DFT results

nickel(II) selenide (space group P-3m1), atomically thin sheet, 4-layer-thick film
functional: BEEF-vdW
N(E) within ~0.2 eV of E_F: 0.970 states/eV per atom

intermetallic Ti3Co2Au3 (10-10) (space group P-62m), 11.8 Å slab
functional: r²SCAN
N(E) within ~0.2 eV of E_F: 0.858 states/eV per atom

Zr2BTe (space group P63/mmc), (11-20) surface, 5.4 Å film
functional: r²SCAN
N(E) within ~0.2 eV of E_F: 0.514 states/eV per atom

intermetallic Mg3Pt7 (100) (space group C2/m), 13.9 Å slab
functional: r²SCAN
N(E) within ~0.2 eV of E_F: 0.605 states/eV per atom

intermetallic Ta8Pd, (100)-oriented slab, roughly 10 Å in thickness, outermost Ta sites occupied by Ti
functional: r²SCAN
N(E) within ~0.2 eV of E_F: 0.978 states/eV per atom
spin polarization near E_F: 11.06 %

Pt5P2 (platinum phosphide) (space group C2/c), (001) surface plane, 11.0 Å slab
functional: GGA-PBEsol
N(E) within ~0.2 eV of E_F: 0.475 states/eV per atom

NiSnSb (nickel tin antimonide) (space group R-3m), (0001) surface plane, 21.1 Å slab
functional: DFT-LDA
N(E) within ~0.2 eV of E_F: 0.517 states/eV per atom

Zr3Ti2N5 (zirconium titanium nitride) (space group Immm), (010) surface plane, 8.9 Å slab
functional: SOGGA
N(E) within ~0.2 eV of E_F: 0.488 states/eV per atom

Au (space group R-3m), (0001) surface, 4.8 Å film
functional: r2SCAN+SOC
N(E) within ~0.2 eV of E_F: 0.312 states/eV per atom

Mg4Pt3 (space group R-3m), (0001) surface, 21.2 Å film
functional: r2SCAN+SOC
remark: doubtful
N(E) within ~0.2 eV of E_F: 0.335 states/eV per atom

intermetallic Sc2FeIn (space group P4/mmm)
functional: WC
N(E) within ~0.2 eV of E_F: 0.404 states/eV per atom
mean carrier speed at the Fermi energy: 4.375 10⁵ m/s

VRu3Si2 (vanadium ruthenium silicide) (space group P4/mmm)
functional: r²SCAN
N(E) within ~0.2 eV of E_F: 0.378 states/eV per atom
spin polarization near E_F: 41.14 %

intermetallic Ti2NbSn (001) (space group Cmcm), 7.1 Å slab
functional: MS-B86bl
N(E) within ~0.2 eV of E_F: 1.216 states/eV per atom

intermetallic Ti5In2Bi (100) (space group I4/mmm), 6.3 Å slab
functional: r2SCAN+rVV10
N(E) within ~0.2 eV of E_F: 1.174 states/eV per atom

NiSn4 (space group P4/nbm)
functional: HSE
N(E) within ~0.2 eV of E_F: 0.436 states/eV per atom

intermetallic FeIrPt6 (100) (space group I4/mmm), 9.6 Å slab
functional: HSE
N(E) within ~0.2 eV of E_F: 0.495 states/eV per atom
spin polarization near E_F: -5.39 %
maximum local spin moment: 3.799 μB

intermetallic NbW2Mo4 (space group I4mm)
functional: GGA-PBEsol
N(E) within ~0.2 eV of E_F: 0.426 states/eV per atom
arithmetic mean of the Voigt and Reuss shear moduli: 127.0 GPa
VRH Young's modulus: 330.5 GPa
elastic tensor component C11: 492.1 GPa
elastic tensor component C12: 170.0 GPa
elastic tensor component C13: 171.1 GPa

Mg3CuAl3Ge2 (magnesium copper aluminum germanide) (space group P-62m), (10-10) surface plane, 11.6 Å slab
functional: HSE
N(E) within ~0.2 eV of E_F: 0.216 states/eV per atom

LuNiAl2 (space group Cmcm)
functional: r2SCAN-L
N(E) within ~0.2 eV of E_F: 0.397 states/eV per atom

intermetallic Cu7In6 (10-11) (space group R-3m), 8.9 Å slab
functional: HSEsol
N(E) within ~0.2 eV of E_F: 0.243 states/eV per atom

Hf2ZrC2N (space group P3m1)
functional: GGA-PBEsol
N(E) within ~0.2 eV of E_F: 0.169 states/eV per atom
arithmetic mean of the Voigt and Reuss shear moduli: 195.1 GPa
VRH Young's modulus: 466.2 GPa
elastic tensor component C11: 512.2 GPa
elastic tensor component C12: 123.1 GPa
elastic tensor component C13: 132.7 GPa

TaWC2 (tantalum tungsten carbide), (11-20)-oriented slab, roughly 7 Å in thickness, outermost Ta sites occupied by Mo
functional: HSE
N(E) within ~0.2 eV of E_F: 0.416 states/eV per atom

Ti3Sb (titanium antimonide) (space group Pm-3m), (111) surface plane, 11.8 Å slab
functional: GGA-PBEsol
N(E) within ~0.2 eV of E_F: 1.377 states/eV per atom

PbTe3 (space group P4/nmm), (100) surface, 11.2 Å film
functional: HSE
N(E) within ~0.2 eV of E_F: 0.237 states/eV per atom